Computed values

PBE0 gives a pair made of carbon at the nitrogen position and titanium at the silicon position in β-Si$_3$N$_4$ a (+/0) defect level above the top of the valence band of 1.62 eV, a (0/−) defect level above the top of the valence band of 2.00 eV and a (−/2−) defect level above the top of the valence band of 5.21 eV.